{"formula": "GdNi3Sn2", "sg": "P6/mmm, no. 191", "xc": "DFT-PBE", "total magnetic moment per atom [Bohr magnetons per atom]": 1.2}
{"formula": "NaHS", "sg": "P213", "xc": "DFT-r2SCAN", "total magnetic moment per atom [Bohr magnetons per atom]": 0.0}
{"formula": "Rb2HgS2", "sg": "Pa-3, no. 205", "xc": "r²SCAN+rVV10", "total magnetic moment per atom [Bohr magnetons per atom]": 0.0}
{"formula": "NbMoSi2N5", "sg": "R3m, no. 160", "xc": "DFT-r2SCAN", "total magnetic moment per atom [Bohr magnetons per atom]": 0.0}
{"formula": "MnFe2IrO8", "sg": "C2/m", "xc": "DFT-r2SCAN", "total magnetic moment per atom [Bohr magnetons per atom]": 0.4}
{"formula": "YHg3Br6", "sg": "C2/m, no. 12", "xc": "r²SCAN+rVV10", "total magnetic moment per atom [Bohr magnetons per atom]": 0.0}
{"formula": "CrFeB2", "sg": "I4_1md, no. 109", "xc": "DFT-r2SCAN", "total magnetic moment per atom [Bohr magnetons per atom]": 0.0}
{"formula": "V2Zn4O", "sg": "P-3m1", "xc": "DFT-r2SCAN", "total magnetic moment per atom [Bohr magnetons per atom]": 0.0}